First-principles data

Calculations on gaseous Cr(C6H6) (name: (benzene)chromium) with PBE0-D3(BJ)//ωB97X-D3(BJ) yield an E$_{elec}$(S=2) − E$_{elec}$(S=3) of 0.53 eV.